Simulation summary

Calculations on the reaction N-H* + MoO2Cl2 → N-MoO2Cl* + HCl at a full inhibitor layer of 1,2-ethanedithiol (bound by ethanedithiol + NH2* → C2H5S2* + NH3; 3.4 per nm²) on a-Si$_{3}$N$_{4}$ with 4.3 NH$_{2}$/nm² and 4.3 NH/nm² (1.16 nm² supercell, gas pressure 10 Pa) with transition-state theory on ωB97M-V//r²SCAN+rVV10 (remark: not checked against measurements; its edge-sharing tetrahedra may be unusually reactive; one patch of a glass that a learned potential made; the reference layer relaxed to a lower form; the slab has a lower form; with estimated vibrations) yield a log10 of the rate constant of the reaction from the adsorbed state in s⁻¹ (400 °C) of 1.5. Calculations on the reaction O-[C3H9Si]* + HfI4 → O-HfI3* + [C3H9Si]I at a full inhibitor layer of (dimethylamino)trimethylsilane (bound by SiMe3(NMe2) + H* → SiC3H9* + C2H7N; 2.8 per nm²), less one molecule per cell, on amorphous SiO$_{2}$ film surface with an areal OH density of 4.1/nm² (1.45 nm² supercell, gas pressure 10 Pa) with transition-state theory on HSE06-D3(BJ)//r²SCAN+rVV10 (remark: not checked against measurements; an unconfirmed saddle; one patch of a glass that a learned potential made; the slab has a lower form; with estimated vibrations) yield a log10 of the rate constant of the reaction from the adsorbed state in s⁻¹ (250 °C) of -9.6. Calculations on the reaction Mo(CO)6 → Mo(CO)5* + CO at a full inhibitor layer of benzotriazole (bound by benzotriazole + OH* → C6H4N3* + H2O; 3.6 per nm²), less one molecule per cell, on amorphous Al$_{2}$O$_{3}$ film surface with an areal OH density of 7.2/nm² (1.11 nm² supercell, gas pressure 10 Pa) with transition-state theory on ωB97M-V//r²SCAN+rVV10 (remark: not checked against measurements; one patch of a glass that a learned potential made; the slab has a lower form; with estimated vibrations) yield a log10 of the rate constant of the reaction from the adsorbed state in s⁻¹ (250 °C) of 0.0.